First-principles data

- Co2Cr3NiO8 (R-3m, #166): PBE+U highest spin moment of any atom 2.880 Bohr magnetons
- Sr3VRu2O9 (P63/mmc, #194): PBE+U highest spin moment of any atom 0.970 Bohr magnetons